SrCoSi (space group No. 129) / r2SCAN+rVV10 / ρλ along the worst axis 21.9 ×10⁻¹⁶ Ω m²
YSn4 (space group No. 74) / r2SCAN / ρλ along the worst axis 18.4 ×10⁻¹⁶ Ω m²
Y3Mg3Ag2Al (space group No. 189) / r2SCAN / ρλ along the worst axis 23.5 ×10⁻¹⁶ Ω m²
Sc2Pd4Zn3 (space group No. 12) / r2SCAN / ρλ along the worst axis 25.0 ×10⁻¹⁶ Ω m²
RhPt6In (space group No. 12) / r2SCAN / ρλ along the worst axis 13.6 ×10⁻¹⁶ Ω m² / current spin polarisation P 18 %
Sr2ScPt7P3 (space group No. 119) / r2SCAN / ρλ along the worst axis 113 ×10⁻¹⁶ Ω m²
UNp2HfN4 (space group P2/m) / r2SCAN / ρλ along the worst axis 38.1 ×10⁻¹⁶ Ω m²
Ba2CuAu (space group No. 26) / r2SCAN / ρλ along the worst axis 35.3 ×10⁻¹⁶ Ω m²